First-principles data

Compound, Symmetry, Case, Method, Average Bader charge of 2 O atoms 3.5 Å from the defect center [e], Average Bader charge of 7 O atoms 3.6 Å from the defect center [e], net atomic charge from Bader analysis for one Ga atom 3.6 Å from the center of the defect [e]
InGaZnO4, P2/m, "interstitial H, Ga and Zn ordered in rows, charge +1", r2SCAN, -1.30, -1.30, 1.90